Simulation summary

Crystal & Symmetry & Case & Method & Remark & Result \\
\hline
GaF3(01-12) at its fivefold site & - & ligand transfer F* + SiCl4 → Cl* + SiFCl3, which hands Cl to a top Ga atom (originally bonded to 5 F), 2.01 nm² cell & rev-vdW-DF2//r2SCAN+rVV10 & r2SCAN+rVV10 missed its lab check on barriers & intrinsic activation energy (relative to the adsorbed reactant) 0.38 eV; relative energy of the transition state, with the separated reactants as zero -0.15 eV; reverse activation barrier relative to the adsorbed products 0.64 eV; overall barrier including desorption (largest rise from any state to a later one) 0.38 eV \\
amorphous InGaZnO4 & - & Ga atom (bonded to 4 O; 3.40 Å from the defect) at interstitial H (charge -1; as a hydroxyl; nearest metals Zn at 2.3 Å, Zn at 2.5 Å, Zn at 2.6 Å, In at 2.7 Å and Ga at 3.3 Å) & r²SCAN & not checked against measurements; a learned potential made the glass; it may ionize in a larger cell; metals trap two of the electrons, and in HSE06 such forms are almost never as stable as charge +1; without the cell's charged background, about 0.2 eV higher per unit of positive charge; with the core hole its sign may differ & Ga 1s binding energy shift in the initial-state approximation, relative to the Ga mean in the pristine film -0.18 eV; initial-state gallium 1s core-electron binding energy minus that of the same atom without the defect 0.13 eV \\
trigonal Ni$_2$Al$_3$ & P$\bar{3}$m1, No. 164 & Cu substituting for Al (Cu$_\text{Al}$), Al (1a) site & r²SCAN & not checked against measurements & ΔE$_f$ relative to the most stable Cu site (Ni-rich limit set by E$_f$ = 0 for a native defect) 0.89 eV; ΔE$_f$ relative to the most stable Cu site (Al-rich limit set by E$_f$ = 0 for a native defect) 2.39 eV; relative formation energy of Cu (most stable site = 0) at chemical potentials midway between the two limits 1.57 eV \\
ZB gallium monoarsenide & - & complex of O substituting for As and B substituting for Ga (O$_\text{As}$–B$_\text{Ga}$), ground-state structure at each charge state q & r²SCAN & - & relaxation volume in charge state -1 with the Fermi level at the valence band maximum -26.2 Å3; relaxation volume at charge -1, Fermi level at the bottom of the conduction band -43.9 Å3; lower bound over defect orientations of the formation energy change per unit tensile biaxial strain in the (001) plane, charge -1, Fermi level at VBM 48 meV/%; largest (most positive) strain derivative of the formation energy among defect orientations, (001) biaxial tension, charge state -1, Fermi level at the valence band maximum 310 meV/%; minimum ∂E$_{form}$/∂ε over orientations, uniaxial tension along [110] with lateral relaxation, charge state -1, Fermi level at E$_v$ 6 meV/%; maximum strain derivative of the defect formation energy over orientations, uniaxial tension along [110], charge state -1, Fermi level at the VBM 213 meV/% \\
reaction Ru(cod)(CO)3(g) + 8 O2(g) → Ru(s) + 8 CO2(g) + 3 CO(g) + 6 H2(g) & - & cod: 1,5-cyclooctadiene & r2SCAN+rVV10//rev-vdW-DF2 & this method missed its lab check, putting depositions too far uphill & reaction energy (electronic) -27.59 eV; reaction Gibbs energy at 200 °C with all gaseous species at partial pressures of 1 bar -33.57 eV; reaction Gibbs energy at 300 °C with all gaseous species at partial pressures of 1 bar -34.59 eV; reaction Gibbs energy at 400 °C with all gaseous species at partial pressures of 1 bar -35.62 eV \\
vacant O site in amorphous In–Ga–Zn oxide (In:Ga:Zn = 4:1:1) & - & number of atoms: 174, sample index: 2 & HISS + transition-state theory with r2SCAN prefactors & a learned potential made the glass; not checked against measurements; corrected for the glass's own relaxation & activation energy of the defect diffusion coefficient, charge +2, 100–400 °C 1.60 eV; common logarithm of the pre-exponential diffusion constant D₀ in cm² s⁻¹, charge state +2, 100 to 400 °C -1.2 \\
amorphous HfO2 with 6.7 OH per nm² & - & reaction O-H* + HfCp(NMe2)3 → O-Hf(C5H5)(NMe2)2* + HNMe2 (HfCp(NMe2)3 = (cyclopentadienyl)tris(dimethylamido)hafnium) at a full inhibitor layer of butanethiol (bound by BuSH + OH* → C4H9S* + H2O; 3.3 per nm²), 1.19 nm² cell, gas at 10 Pa & transition-state theory on r2SCAN+rVV10 & not checked against measurements; one patch of a glass that a learned potential made; with estimated vibrations & log10 of the net rate per site in s⁻¹ at 150 °C, for this reaction in the absence of competing ones -12.5; log10 of the net rate per site in s⁻¹ at 250 °C, for this reaction in the absence of competing ones -10.8; log10 of the net rate per site in s⁻¹ at 350 °C, for this reaction in the absence of competing ones -9.6 \\
SF$_6$ on unpassivated, bare Rh(111) & - & coverage 1.01 per nm², reacted: split into SF3 (on Rh) and 3 × F (on Rh), 3 S-F bonds opened & rev-vdW-DF2 & the same calculation in r2SCAN+rVV10 missed its lab check; other products may be lower & adsorption energy of the reacted state relative to the gas-phase molecule (negative if exothermic) -1.86 eV \\